First-principles data

| crystal | case | functional | remark | Rh-Cl bond length in the transition state (breaking bond) [Å] | net Bader charge of the adsorbate at the transition state [e] | ZPE correction to the forward barrier [eV] |
|---|---|---|---|---|---|---|
| loss of one Cl atom from adsorbed RhCl(CO)₂ to the Rh(111) surface, leaving Rh(CO)₂* and Cl*, at a NH precoverage of 6.0 per nm² | cell cross-section 1.01 nm^2 | rev-vdW-DF2 | the barrier may be too high, as the path starts above the reactants' lowest state; the saddle has no imaginary mode on a rigid slab | 4.13 | -0.55 | -0.01 |